First-principles data

formula, symmetry, system, functional, remark, isotropic ¹¹B hyperfine coupling a [MHz], axial ¹¹B hyperfine coupling b (A∥ = a + 2b) [MHz]
h-BN, P63/mmc, "C on B's site next to a vacancy of B, at the measured lattice, charge 0, spin 1, about Cs symmetry, nucleus: B with 3 N at 1.39 to 1.47 Å, 3.95 Å from the atom with the most spin", HSE06, not fully relaxed; in a test radical the isotropic part was over 25% off the all-electron value, -6.45, 3.33